Computed values

Al4SnBi2Te (space group I-42m), (101) face | r2SCAN+rVV10 | surface energy γ 0.7 J/m2
InGe2Sb (space group I-42d) | PBEsol | B0 49 GPa
α-sodium aluminum dioxide (space group R-3m) | r2SCAN+rVV10 | m*_DOS,e 0.41 m0 | hole density-of-states effective mass 11.76 m0 | smallest vertical gap to the next band up among states near the conduction band edge 3.41 eV | electron effective mass in the lightest direction 0.41 m0 | electron effective mass in the heaviest direction 0.43 m0 | energy separation between the CBM and the opposite-spin conduction band edge 0.00 eV
Gd3ScTa12O36 (space group Cm), (010) face | r2SCAN | surface energy γ 1.2 J/m2
Cu3Ta7O19 (space group P6_3/m) | r2SCAN | atomic volume 12 Å³/atom
Ta11IrSi24 (space group C2) | r2SCAN | G 147 GPa | Young's modulus 353 GPa
Pb8Ge7RuF48 (space group P-1) | PBE0 | theoretical bandgap energy 3.4 eV
CrB-type scandium monosilicide, (010) face | r2SCAN (remark: on (010), next to Sc) | Ea(N2(g) dissociative adsorption, r2SCAN) 0.37 eV
wurtzite magnesium monosulfide (space group P6_3mc), (11-20) face | r2SCAN+rVV10 | surface energy γ 0.7 J/m2
CaGe(BO3)2 (space group R-3) | HSE06 | HSE06 Fermi surface complexity factor for electrons 1.2 | HSE06 electron effective mass along the lightest direction 0.96 m0 | HSE06 conduction-band effective mass in the heavy-mass direction 3.24 m0 | min[E_CB2(k) − E_CB1(k)] for k near the CBM (HSE06) 2.16 eV | assured Fermi surface complexity factor for electrons from HSE06 1.2 | assured electron DOS mass mde calculated with the HSE06 hybrid functional 1.40 m0
Pd8Ge2As (space group C2/m) | r2SCAN | atomic volume 15 Å³/atom
Mg3Zr3N (space group Fd-3m) | r2SCAN+rVV10 | atomic volume 19 Å³/atom
LiGd2S3 (space group C2/c) | r2SCAN+rVV10 (remark: 88% if the elements aren't told apart) | dominant facet family's share of the equilibrium crystal shape (ECS) area 58 %
InRuO4 (space group P2_1/c) | r2SCAN+rVV10 | formation enthalpy -1.4 eV per atom
NbV5C3 (space group C2/m) | r2SCAN+rVV10 | theoretical bandgap energy 0.0 eV
MgSnF4 (space group C2) | HSE06+D3 | formation enthalpy -3.0 eV per atom